DFT-PBEsol run on alpha-NaMnO2 (C2/m) finished: formation energy = -1.72 eV per atom
DFT-r2SCAN run on tetragonal YMg2Si2 (P4/mmm) finished: formation energy = -0.43 eV per atom
r²SCAN+rVV10 run on half-Heusler MnRhSb finished: formation energy = -0.45 eV per atom
r²SCAN+rVV10 run on hexagonal TlAuSe (P63/mmc) finished: formation energy = -0.21 eV per atom
DFT-PBE run on tetragonal Mg2AuIn2 (I4/mmm) finished: formation energy = -0.27 eV per atom
DFT-r2SCAN run on orthorhombic Sr3Ag13In2 (Cmmm) finished: formation energy = -0.20 eV per atom
r²SCAN+U run on monoclinic KFe2O3 (Cm) finished: formation energy = -1.55 eV per atom
r²SCAN+rVV10 run on orthorhombic Rb4CuAlTe4 (I222) finished: formation energy = -0.98 eV per atom
DFT-PBE run on tetragonal silver hexafluorotantalate (P42/mcm) finished: formation energy = -2.73 eV per atom
r²SCANh run on LiNbO3-type PbZnO3 (R3c) finished: formation energy = -1.21 eV per atom
r²SCAN+rVV10 run on tetragonal RbCu3O4 (P4/mmm) finished: formation energy = -0.93 eV per atom
r²SCAN+D4 run on HgTaI2Br5 (P1) finished: formation energy = -0.80 eV per atom